Simulation summary

Fe3Mo4 [P6/mmm, No. 191] | r²SCAN | total magnetic moment per atom 0.00 μB per atom
CaF8Na2W [Pmmm, No. 47] | r2SCAN+U | total magnetic moment per atom 0.17 μB per atom
K2LaO6Pu [Fm-3m, No. 225] | r²SCAN | total magnetic moment per atom 0.00 μB per atom
HgK4Np3O12 [Im-3m, No. 229] | r2SCAN+U | total magnetic moment per atom 0.00 μB per atom